1. Bi2Mg4O9 [P-3c1], (01-11) surface, ending in O over Mg and O: r2SCAN electron work function 5.64 eV
2. cubic Fe2Al3Si(110) [Fd-3m], outermost layer Fe, subsurface 2 Al: r2SCAN electron work function 4.27 eV
3. EuCuP [P63/mmc], (0001) surface, ending in half a plane of Eu over CuP: r2SCAN electron work function 2.50 eV
4. C14 SrMg2(10-11) [P6_3/mmc], outermost layer Mg, subsurface Mg and Mg: r2SCAN electron work function 3.05 eV
5. hexagonal Gd2Tl(0001) [P6_3/mmc], outermost layer a half layer of Gd, subsurface GdTl: r2SCAN electron work function 2.85 eV
6. hexagonal Er5Ge3C(10-11) [P6_3/mcm], outermost layer Er, subsurface ErGe: r2SCAN electron work function 3.03 eV
7. Nb6O [C2/m], (110) surface, ending in half a plane of Nb over O: r2SCAN electron work function 3.62 eV
8. Ta3W [P4/mmm], (001) surface, ending in 2 Ta over TaW: r2SCAN electron work function 3.81 eV